First-principles data

Q: What does r2SCAN give for cubic Sc-Nb-Ru compound ScNbRu2 (#216)?
A: The volume per atom is 16 Å3/atom.

Task: estimate the r2SCANh result for Cu17Hg7Ge7PS32 (P-42m).
Answer: volume per atom 20 Å3/atom

Q: What does r2SCAN give for W14Os3Ir15 (P21/m)?
A: The volume per atom is 15 Å3/atom.

Task: estimate the r2SCAN result for trigonal W3TeS5 (#157).
Answer: volume per atom 20 Å3/atom

Task: estimate the r2SCAN result for rhombohedral Ag2Nb2O7 (silver niobium oxide) (#160).
Answer: volume per atom 13 Å3/atom

Task: estimate the r2SCAN result for rhombohedral Sc2Ti12W4B4C17 (#166).
Answer: volume per atom 10 Å3/atom

Q: What does r2SCAN give for tetragonal LiAg2VO4 (lithium silver vanadium oxide) (#121)?
A: The volume per atom is 13 Å3/atom.

Task: estimate the r2SCAN result for β-NaFeO2-type magnesium silicon nitride.
Answer: volume per atom 11 Å3/atom